Formula, Space group, Case, measured, Method, Remark, Result
MgYNiCu, #216, -, -, GGA-PBEsol, -, elastic Debye temperature 290.7 K
Sn3S5Se, Cm, -, -, HSE06+D3(BJ), -, calculated band gap 1.91 eV
YPb2, Cmcm, +0.75% biaxial strain in the (100) plane, -, PET-MAD-S 1.6 (machine-learned potential), without LO-TO splitting, highest zone-center phonon 142 cm-1
YLuPdZnO₆, #146, -, -, PBEsol+DMFT, -, largest lasting moment of a d shell in the paramagnet 0.000 μB; largest instantaneous moment of a d shell 1.103 μB
InGaSTe, #164, "under biaxial strain of -1.5% in the (0001) plane, other dimensions fixed", -, r2SCAN+D3(BJ), -, "energy relative to the unstrained cell 3.871 meV/atom; mean in-plane stress, positive in tension -1.523 GPa"
WMo₂AlC₂, #194, -, -, SevenNet-0 (machine-learned potential), -, shear modulus (Hill average) 42.40 GPa; Young's modulus (Hill average) 117.1 GPa; elastic constant C11 189.3 GPa; elastic constant C12 121.4 GPa; elastic constant C13 162.0 GPa; elastic constant C33 270.4 GPa
ScInW₂O₈, #164, -, -, GGA-PBEsol, -, shear modulus (Hill average) 17.40 GPa; Young's modulus (Hill average) 45.15 GPa; elastic constant C11 90.14 GPa; elastic constant C12 44.24 GPa; elastic constant C13 18.50 GPa
Hf₂MoSiC₄, #156, "ε_[11̄00] = +2.25%, uniaxial", -, AM05, -, volume 13.6 Å³/atom
Zn₂ScIn₃O₈, #166, -, -, MACE-MPA-0 (machine-learned potential), without LO-TO splitting, highest zone-center phonon 567 cm-1
LiVTe₂, #194, -, -, MS-B86bl, -, hole mass (harmonic mean over directions) 1.589 m_e
CaAg₂Ge₂, #139, -, "a = 4.33, c = 10.93 Å (ThCr2Si2 type)", r²SCAN, -, lattice constant a 4.315 Å; lattice constant c 10.94 Å; density 6.540 g/cm³; mean distance to the nearest neighbour 2.673 Å; shortest distance from Ge to its first shell of neighbours 2.393 Å; longest distance from Ge to its first shell of neighbours 2.650 Å
BeCN₂, #119, -, -, GGA-PBEsol, -, bulk modulus 124 GPa
Sn₃NO₄F₃, #146, -, -, vdW-DF2, -, calculated smallest direct gap 2.196 eV
V₂IrCu, #123, -, -, GGA-PBEsol, -, density of states within about 0.2 eV of the Fermi level 1.236 states/eV per atom; mean Fermi velocity 3.273 10⁵ m/s; shear modulus (Hill average) 86.78 GPa; Young's modulus (Hill average) 230.7 GPa; elastic constant C11 392.4 GPa; elastic constant C12 104.8 GPa
FrRb₂TaO₄, #121, -, -, DFT-LDA, -, formation energy -2.46 eV/atom
NaBVO4, I-4, -, -, r2SCAN+D3(BJ), -, largest spin moment on one atom 0.810 μB